Task: estimate the MACE-MPA-0 (machine-learned potential) result for H_i^{0} in tetragonal barium lanthanum titanium oxide (Ba2LaTi2O7) (#139) (24-atom cell, from the pure elements).
Answer: formation energy 0.21 eV

Task: estimate the BEEF-vdW result for the (010) surface of monoclinic Mg-Au-Zn compound MgAu3Zn4 (#12) (5.5 Å film).
Answer: work function 4.46 eV

Task: estimate the r2SCAN result for Bi_Sn in Ruddlesden–Popper Ba3Sn2O7 (1 in 4).
Answer: lattice constant a 4.208 Å, lattice constant c 21.73 Å, mean distance from the doped site to its 6 nearest neighbours 2.180 Å and change in volume per atom 3.727 %

Task: estimate the TM result for the (100) surface of LaTi2Rh2 (I4/mmm) (8.5 Å film).
Answer: density of states within about 0.2 eV of the Fermi level 1.348 states/eV per atom